Computed values

[SG4] InBPSb in Pmm2: calculated band-gap energy = 0.00 eV
[PBEsol+SOC] NiRh2Sc in No. 123: DOS within ~0.2 eV of E_F = 1.102 states/eV per atom
[PBEsol+DMFT] ZnMnIn2F6 in No. 225: maximum long-time d-shell magnetic moment in the paramagnetic phase = 4.908 μ_B, max. d-shell μ_inst = 4.917 μ_B
[DFT-PBEsol] CsRbS in F-43m: VRH Poisson's ratio = 0.325, aggregate compressional wave velocity V_P = 2.720 km/s, transverse acoustic velocity v_T in polycrystalline form = 1.386 km/s, Debye temperature from elastic constants = 134.5 K
[DFT-PBEsol] TiVC2 in P-6m2: cell volume per atom = 11.0 Å^3/atom
[DFT-HSE06] Al2V3Nb3 in No. 107: formation energy = -0.19 eV/atom
[PET-OMat-S (machine-learned potential)] GaZrSc in No. 107: Voigt–Reuss–Hill shear modulus = 33.19 GPa, E_Hill = 87.34 GPa, C11 = 113.9 GPa, C12 = 46.95 GPa, C13 = 74.69 GPa, C33 = 90.60 GPa
[B3PW91] Mg2GeO4 in No. 74, in the Mg2SiO4 lattice: calculated band-gap energy = 5.58 eV; vs lab value: Mg2GeO4 (spinel, Fd-3m): optical gap 5.1 eV (film, spectroscopic ellipsometry)
[DFT-PBEsol] Zn5S2SeTe2 in No. 160, +1.5% uniaxial strain parallel to [1-100]: strain energy = 1.223 meV per atom, stress along the uniaxial loading direction (positive for tension) = 1.129 GPa
[MACE-MPA-0 (machine-learned potential)] B3As2Sb in No. 44: cell volume per atom = 15.2 Å^3/atom
[TM] NbTa in No. 227: formation energy = 0.00 eV/atom
[DD-r2SCANH] LuAt3 in Cmcm: calculated band-gap energy = 3.09 eV
[PBEsol+D3] Sr4AsBiO in I4mm, on the lattice of Sr4SbBiO: calculated band-gap energy = 1.15 eV
[DFT-r2SCAN] La2Ba2O2S3 in No. 12: mean bond length between the Ba site and its 3 nearest neighbours = 2.638 angstrom
[SCAN] TiNaKRbOF5 in No. 44 (remark: doubtful: it includes the strain energy of another functional's geometry): formation energy = -3.33 eV/atom
[DFT-r2SCAN] TlRb2I3 in No. 71, biaxial ε_∥ = -1.5%, (001) plane: strain energy = 1.485 meV per atom, ⟨σ_∥⟩ (tension positive) = -0.339 GPa